{"formula": "amorphous 78SiO2-11.6Al2O3-10.4Li2O (mol%)", "xc": "r2SCAN+rVV10", "remark": "a learned potential made the glass", "density [g cm⁻³]": 2.385, "Young's modulus E [GPa]": 72.4, "mean cationic coordination number ⟨CN⟩": 4.00, "mean bond length [angstrom]": 1.727, "energy of formation from the elements [eV/atom]": -2.96}
{"formula": "amorphous 38.9In2O3-27.8SnO2-26.4MgO-6.9SiO2 (mol%)", "xc": "r2SCAN with HSE06's shift", "remark": "a learned potential made the glass", "n at 633 nm": 2.014}